First-principles data

Task: estimate the DFT-LDA result for a neutral La vacancy in rock-salt LaSe (#225) (32-atom host supercell, La-rich regime).
Answer: E_f 2.53 eV